Simulation summary

compound & space group & theory & permittivity at 633 nm (ε1) & permittivity at 633 nm (ε2) \\
\hline
As1 Ba2 Pd6 Sb1 & R$\bar{3}$m, rhombohedral & r2SCAN meta-GGA & 3.4 & 16 \\
Ag3 Au1 Ca2 & Cm, monoclinic & r2SCAN meta-GGA & -12 & 18 \\
As4 La2 Pd3 Pt1 & P$\bar{4}$m2, tetragonal & r2SCAN meta-GGA & 2.7 & 13 \\
Mg1 Rh4 Sn6 & I$\bar{4}$2m, tetragonal & r2SCAN meta-GGA & 11 & 16 \\
Fe1 Pd1 & Pmma, orthorhombic & r2SCAN meta-GGA & -4.5 & 23 \\
Co1 Nb2 Ti2 & I4/mmm, tetragonal & r2SCAN meta-GGA & -9.0 & 28 \\
La2MgAu4Si3 & P-4m2 & r2SCAN meta-GGA & 5.2 & 16 \\
Ag1 Au1 Ba2 & P2$_1$/m, monoclinic & r2SCAN meta-GGA & -5.6 & 9.6 \\
O4 Pd3 Sr1 & Pm$\bar{3}$n, cubic & r2SCAN meta-GGA & -0.06 & 9.9 \\
N6 Sc3 Ta1 Ti2 & C2/m, monoclinic & r2SCAN meta-GGA & -5.6 & 3.5 \\
Mg1 Ru3 Ta2 & P4/mmm, tetragonal & r2SCAN meta-GGA & 16 & 26 \\
Mg1 Pd5 Sc4 & P4/mmm, tetragonal & r2SCAN meta-GGA & -6.5 & 6.4 \\
B1 Ga2 Ru3 Sc3 & P$\bar{6}$2m, hexagonal & r2SCAN meta-GGA & 2.9 & 22 \\
ScPd5B & P4/mmm & r2SCAN meta-GGA & 9.9 & 19 \\
La2RuAg & P4/mmm & r2SCAN meta-GGA & 5.4 & 20 \\
Sr4Pd3Sn & Pmm2 & r2SCAN meta-GGA & 1.2 & 11 \\
Ir1 La2 Zn1 & P2$_1$/m, monoclinic & r2SCAN meta-GGA & -3.6 & 14 \\
Au1 Ca4 In1 N2 & Amm2, orthorhombic & r2SCAN meta-GGA & 3.3 & 8.9 \\
Cu2 Nb1 Pt9 & P4/mmm, tetragonal & r2SCAN meta-GGA & -13 & 39 \\
Al1 Ga2 Zn5 & Pbam, orthorhombic & r2SCAN meta-GGA & -30 & 30 \\
Ca3 N1 Te1 & Pm$\bar{3}$m, cubic & r2SCAN meta-GGA & 1.1 & 1.6 \\
Ga1 Ni5 Te2 & I4/mmm, tetragonal & r²SCAN+rVV10 & -4.7 & 25 \\
Pt1 Ta5 W4 & P4/mmm, tetragonal & r2SCAN meta-GGA & -3.9 & 23 \\
Rh2HfAl & P4/mmm & r2SCAN meta-GGA & -0.46 & 15 \\
PdAuGa4 & P4/mmm & r2SCAN meta-GGA & -10 & 13 \\
Ba3 In1 Ir3 & Cmcm, orthorhombic & r2SCAN meta-GGA & 4.5 & 15 \\
Cu1 Zn16 Zr2 & R3m, rhombohedral & r2SCAN meta-GGA & 3.3 & 24 \\
Ge2 La1 Pd5 & Immm, orthorhombic & r2SCAN meta-GGA & -4.8 & 19 \\
Ag15 In1 Sn4 & P4/mmm, tetragonal & r2SCAN meta-GGA & -16 & 6.3 \\
YNb2B6 & P6/mmm & r2SCAN meta-GGA & 1.6 & 17 \\
Y2NiSi & Amm2 & r2SCAN meta-GGA & -1.1 & 18 \\
Nd1 Sc1 Si1 & I4/mmm, tetragonal & r2SCAN meta-GGA & 2.5 & 19 \\